crystal	symmetry	system	method	remark	result
monolayer BN on a polar monolayer of α-In2Se3-type Ga2Se3	-	√7×√7 on √3×√3 cells, rotated by 11°, the polar layer strained to fit, as the polar layer's dipole switches from away from BN to toward it	HSE06-D3(BJ) on r2SCAN+rVV10 geometries	not checked against measurements	change in energy 0.53 meV/Å²; change in the electrostatic potential step (vacuum above minus below) 2.557 V
MgF2(110)	-	ligand transfer F* + SiCl2(CH3)2 → Cl* + SiFCl(CH3)2, which hands Cl to a top Mg atom (originally bonded to 5 F), 1.58 nm² cell	r2SCAN+rVV10	not checked against measurements; the ligand ends on another atom	reaction energy (from the separated reactants to the separated products) -0.12 eV; desorption energy of the gaseous product 0.83 eV
gaseous As2⁺	-	doublet, cation of: diarsenic	ωB97X-D3(BJ)	-	As-As distance 2.154 Å
amorphous SiO2 with 4.1 OH per nm²	-	(cyclopentadienyl)tris(dimethylamido)hafnium adsorbed on a full inhibitor layer of trimethoxy(propyl)silane (bound by Si(nPr)(OMe)3 + H* → SiC5H13O2* + CH4O; 2.8 per nm²), less one molecule per cell,, 1.45 nm² cell	r2SCAN+rVV10	one patch of a glass that a learned potential made; the adsorbed precursor has a lower state, perhaps behind a barrier; the slab has a lower form	shortest distance from the molecule's H to an inhibitor's Si 2.95 Å; height of the precursor's Hf above the undisturbed layer's top heavy atom 0.6 Å; net Bader charge of the adsorbed molecule 0.02 e
an isolated pair of neutral Ni and Nb atoms	-	lowest electronic state found, relative to the separate atoms	scalar-relativistic PBE0	not checked against measurements	interaction energy (2 Å apart) -1.489 eV
I⁻ formation from gaseous IrI3 by electron-induced ion-pair dissociation, leaving IrI2⁺	-	-	CCSD(T)//ωB97X-D3(BJ)	not checked against measurements; a ground state's spin is unsure	thermochemical threshold energy at 0 K 7.42 eV
clean Si(001)-2×1	-	reaction SnH4(g) → SnH3* + H* (dissociative adsorption) at neighbouring atoms of two dimers in one row (bare Si and bare Si), 2.36 nm² cell	rev-vdW-DF2//r2SCAN+rVV10	r2SCAN+rVV10 missed its lab check on barriers; a barrierless path may exist; a state with two lone dangling bonds may have a lower, spin-polarized form	activation barrier (from the adsorbed state) 0.09 eV; transition-state energy (relative to the separated reactants) -0.52 eV; reverse barrier 1.52 eV
amorphous Ga$_2$O$_3$	-	O atom (neighbours Ga at 1.82 Å (which has 3 O), Ga at 1.87 Å (4 O), Ga at 1.99 Å (5 O); 3.69 Å from the defect) at interstitial H (charge 0; as a hydroxyl; nearest metals Ga at 2.2 Å, Ga at 2.6 Å, Ga at 2.7 Å, Ga at 2.7 Å and Ga at 2.7 Å)	LAK on r2SCAN geometries	not checked against measurements; a learned potential made the glass; this form is never the stable one in HSE06	isotropic ¹⁷O hyperfine coupling -67.1 MHz; principal ¹⁷O hyperfine value (smallest in size) -56.1 MHz; principal ¹⁷O hyperfine value (middle in size) -56.5 MHz; principal ¹⁷O hyperfine value (largest in size) -88.7 MHz
the reaction WOF4* → WF4* + O* on W(110)	-	-	harmonic transition-state theory on rev-vdW-DF2	this method missed its lab check on barriers	log10 of the forward rate constant in s⁻¹ (200 °C) 11.0; log10 of the forward rate constant in s⁻¹ (300 °C) 11.2; log10 of the forward rate constant in s⁻¹ (400 °C) 11.4; log10 of the backward rate constant in s⁻¹ (300 °C, per site at unit coverages) 2.6; log10 of the reaction probability per collision from the gas (300 °C) 0.0
(0001) surface of β-Si$_3$N$_4$ bearing 6.0 NH$_2$ and 6.0 NH per square nanometer	-	band of the symmetric N-H stretch of hydrogen-bonded NH2 bonded to Hf and Si (one mode per cell) at the reacting site before the step N-HfCl3* + NH3 → N-HfCl2(NH2)* + HCl (earlier: HfCl4 binds at N-H and loses Cl as HCl), 1.5 nm² per periodic cell	r2SCAN+rVV10	-	mean length of the stretching bonds 1.021 Å; Cartesian force constant between the bond's two atoms (along the bond) 38.2 eV/Å²; hydrogen-bond length from H to Cl 2.29 Å
gaseous MoCp(CO)⁻	-	quintet, anion of: carbonyl(cyclopentadienyl)molybdenum	B2GP-PLYP-D3(BJ)//ωB97X-D3(BJ)	the singlet is spin-contaminated, so the true gap may differ much; a ground state's spin is unsure	electronic energy of the singlet relative to the quintet -0.10 eV
hafnium atom replacing tungsten next to a missing sulfur atom in a free-standing 2H-WS$_2$ monolayer	-	-	HSE06 hybrid DFT	not checked against measurements	binding energy (positive if they attract) (between neutral defects) 0.21 eV
acetic acid adsorbed on bare hexagonal La2O3(0001)	-	non-dissociative adsorption, θ = 0.83 nm⁻²	r2SCAN+rVV10	at best metastable, as a reacted form is lower in r2SCAN+rVV10	adsorption energy (negative if bound) -1.06 eV
gas-phase dissociative ionization e⁻ + MoCpBr2 → MoCpBr⁺ + Br + 2 e⁻	-	-	ωB97M-V//ωB97X-D3(BJ)	not checked against measurements	thermochemical threshold energy at 0 K 9.89 eV
gaseous AlMe(SiH3)	-	name: methyl(silyl)aluminium	binary-encounter-Bethe (BEB) theory on Hartree-Fock orbitals with an ωB97M-V threshold	not checked against measurements	total electron-impact ionization cross section at 50 eV 11.4 Å²; total electron-impact ionization cross section at 70 eV 11.3 Å²; total electron-impact ionization cross section at 100 eV 10.4 Å²; total electron-impact ionization cross section at 200 eV 7.60 Å²; total electron-impact ionization cross section at 500 eV 4.19 Å²; total electron-impact ionization cross section at 1000 eV 2.47 Å²
bare Si$_{0.5}$Ge$_{0.5}$(001)-2×1 surface, epitaxially strained to silicon (−2.0%)	-	reaction SiH2Cl2(g) → SiHCl2* + H* (dissociative adsorption) at the two atoms of one dimer (bare Ge and bare Ge), in-plane supercell area 2.36 nm²	transition-state theory on r2SCAN+rVV10	this method missed its lab check on barriers; one random arrangement of the alloy	log10 of the rate of crossing the barrier in s⁻¹ (from the gas at 1 Torr, per free site, 400 °C) -0.2; log10 of the rate of crossing the barrier in s⁻¹ (from the gas at 1 Torr, per free site, 600 °C) 0.2; log10 of the rate of crossing the barrier in s⁻¹ (from the gas at 1 Torr, per free site, 800 °C) 0.5; log10 of the rate of crossing the barrier in s⁻¹ (from the gas at 1 Torr, per free site, 1000 °C) 0.7; log10 of the rate constant of crossing the barrier in s⁻¹ (from the adsorbed state, 400 °C) 8.0; log10 of the rate constant of crossing the barrier in s⁻¹ (from the adsorbed state, 600 °C) 8.8
gas-phase reaction In(OiPr) → In + OiPr	-	-	CCSD(T)//PBE0-D3(BJ)	not checked against measurements; spin-orbit coupling is treated only roughly	bond dissociation enthalpy at 298 K 344.6 kJ/mol
H⁺ fragment ion production via e⁻ + HfH$_2$Cl → HfHCl + H⁺ + 2e⁻ in the gas phase	-	-	PBE0-D3(BJ)//ωB97X-D3(BJ)	not checked against measurements	thermochemical threshold energy at 0 K 16.74 eV
gas-phase reaction SnBr2 → SnBr + Br	-	-	ωB97M-V//PBE0-D3(BJ)	spin-orbit coupling is treated only roughly	bond dissociation enthalpy at 298 K 310.7 kJ/mol; Gibbs energy of reaction at 298 K and 1 bar 277 kJ/mol; Gibbs energy of reaction at 500 K and 1 bar 253 kJ/mol; Gibbs energy of reaction at 700 K and 1 bar 229 kJ/mol
Ba-substituted polar orthorhombic HfO$_2$ with Ba on 3.12% of cation sites and 1.56% of the O sites vacant to compensate it	-	-3% biaxially strained (111) film, disorder represented by a single Hf$_{31}$BaO$_{63}$ SQS, concerted polarization flip along the tetragonal pathway	DFT (PBEsol)	the same calculation in r2SCAN+rVV10 missed its lab check; the tetragonal structure is no minimum here, so the path may pass by others; real films switch at far lower fields	intrinsic coercive field from the path's steepest slope (forward) 27.0 MV/cm; intrinsic coercive field from the path's steepest slope (backward) 16.5 MV/cm
wurtzite AlN alloyed with Er at 50% of the cation sites	-	fully relaxed, single Al$_{24}$Er$_{24}$N$_{48}$ SQS	r2SCAN+rVV10	this method missed its lab check	optical permittivity perpendicular to c 5.44; optical permittivity along c 5.62
thermal ALD of CoSi2 on Si-terminated CoSi2(111) from Co(EtCp)2, then SiH4, then H2	-	doses: 10 Pa for 2 s then 100 Pa for 10 s then 100 Pa for 10 s, with 5 s purges	a mean-field microkinetic model on RPBE//rev-vdW-DF2 (worse than guessing on published processes)	this model missed its lab check; growth from the precursor alone may be false; the model has no sink for the precursor's carbon, so any that stays limits growth; no growth of CoSi2; that may be false, as this functional puts deposition too far uphill	net Co growth per cycle (200 °C) 0.00 atoms/nm²; net Si growth per cycle (200 °C) 0.00 atoms/nm²; net Co growth per cycle (300 °C) 0.00 atoms/nm²; net Si growth per cycle (300 °C) 0.00 atoms/nm²; net Co growth per cycle (400 °C) 0.00 atoms/nm²; net Si growth per cycle (400 °C) 0.00 atoms/nm²
Si–Si hydrolysis of Si(OH)$_3$-SiH$_3$ (silicon cluster model, aqueous, HF-assisted)	-	plus 3 explicit H2O, etchant conc. 1 M, proceeding associatively	ωB97M-V/SMD//B3LYP-D4	this method missed its lab check; the change with temperature is unreliable	Gibbs energy barrier at 80 °C (largest rise from the reactants or any minimum reached first) 116.6 kJ/mol; log10 of the Eyring rate per bond in s⁻¹ (80 °C, 1 mol/L of etchant) -4.4
adsorbed CH$_3$C(CH$_2$)(CH$_3$)N on tetragonal MoSi$_2$(112) (Si termination, 7.3 N/nm² preadsorbed)	-	slab cell with a surface area of 1.24 nm²	rev-vdW-DF2	this method missed its lab check on clean surfaces; the surface itself rearranges; the layer rearranges into a higher form than its reference, and a lower one may exist; the layer has a lower arrangement that the search missed; may include a further rebuilding of the surface	formation energy (against CH4(g), NH3(g) and H2(g)) 1.77 eV; change in adsorption energy from the clean surface (positive if weaker) -0.05 eV
pair of neutral Al and Br atoms in vacuum	-	lowest-lying state found, unrestricted orbitals	scalar-relativistic r2SCAN	-	expectation value of S² (1.8 Å apart) 0.00; expectation value of S² (2 Å apart) 0.00
the second transition state in the aqueous cleavage of the Si-N bond of Si(NH2)2F-NH2 (a cluster model of silicon nitride) by HF	-	3 further explicit waters, etchant at 1 mol/L, associative path; at this point: Si-N breaks	ωB97M-V/SMD//B3LYP-D4	-	Si-N Wiberg bond order (bond to the leaving group) 0.05; intrinsic atomic orbital charge on the central Si 1.96 e; intrinsic atomic orbital charge on the leaving N -0.87 e
the aqueous cleavage of the B-O bond of B(OH)2-OH by H2O2 (keeping its O-O bond)	-	3 further explicit waters, etchant at 1 mol/L, associative path	PBE0-D3(BJ)/SMD//B3LYP-D4	this method missed its lab check	Gibbs energy barrier at 25 °C (largest rise from the reactants or any minimum reached first) 56.9 kJ/mol; log10 of the Eyring rate per bond in s⁻¹ (25 °C, 1 mol/L of etchant) 2.8
solid Ru(C9H12)(C6H10)(CO) (C9H12 has SMILES C1=CC2CC=CC(C1)C2, C6H10 has SMILES C=C(C)C(=C)C)	-	P-1 molecular crystal with 2 formula units in the primitive unit cell	r2SCAN+rVV10//rev-vdW-DF2	the same calculation in rev-vdW-DF2 missed its lab check on differences between like compounds	static sublimation energy (no vibrations) 118.3 kJ/mol; sublimation enthalpy at 298 K (estimated as the static energy minus 2RT) 113.3 kJ/mol
F-covered Al(110) at a coverage of 13.3 F atoms/nm², starting from the clean surface	-	reaction HF(g) → F(surface) + 1/2 H2(g), 0.90 nm² slab cell	RPBE//r2SCAN+rVV10	r2SCAN+rVV10 missed its lab check; a rebuilt layer, which a real surface needn't reach	mean reaction energy (from zero up to this coverage) -1.55 eV
Ti$_4$P$_3$	I-43d, cubic	-	RPBE//rev-vdW-DF2	not checked against measurements	harmonic free energy of formation at 200 °C (from solid Ti and black phosphorus) -1.118 eV/atom; harmonic free energy of formation at 300 °C (from solid Ti and black phosphorus) -1.113 eV/atom; harmonic free energy of formation at 400 °C (from solid Ti and black phosphorus) -1.109 eV/atom
Ru(0001), with a quarter layer of O in hcp hollows (2×2)	-	C atom (in C4H12N2Si; bonded to 3 H and N; C-N 1.46 Å; one of 2 alike) of reacted SiH2(NMe2)2 (split into C4H12N2Si (on O and Ru) and 2 × H (on Ru)), coverage 0.99 per nm²	r2SCAN ΔSCF on r2SCAN+rVV10 geometries	not checked against measurements; other products may be lower	initial-state part of the C 1s shift (relative to C bonded to 3 H and N in gaseous SiH2(NMe2)2, after adding the adsorbate-free surface's work function) 0.78 eV
an isolated pair of neutral Kr and Os atoms	-	lowest electronic state found, relative to the separate atoms	scalar-relativistic ωB97M-V	not checked against measurements	interaction energy (0.35 Å apart) 9311.2 eV; interaction energy (0.4 Å apart) 6394.8 eV; interaction energy (0.45 Å apart) 4512.2 eV; interaction energy (0.5 Å apart) 3215.4 eV; interaction energy (0.6 Å apart) 1687.8 eV; interaction energy (0.7 Å apart) 958.3 eV